r2SCAN+U gives MgMn<sub>3</sub>F<sub>8</sub> (space group Pm-3m, cubic) a mean electron effective mass of 0.50 m_e.